DFT (PBE) run on ScLaSi2O7 in C2, No. 5, -3% biaxial strain in the (001) plane finished: longest distance from Sc to its first shell of neighbours = 2.223 Å, strain normal to the (001) plane = 3.280 %
DFT (LDA) run on AgNaCl2 in P4/mmm, No. 123 (remark: doubtful: it includes the strain energy of another functional's geometry) finished: formation energy = -1.24 eV/atom
r2SCAN+rVV10 run on Sb2Se2Te in R-3m, No. 166, +2% biaxial strain in the (0001) plane, other dimensions held finished: lowest optical phonon at the zone centre (negative if imaginary) = 27.69 cm⁻¹
DFT (PBE) run on Ni7PtSi8 in Cm, No. 8, +3% uniaxial strain along [010] finished: volume = 12.7 Å³/atom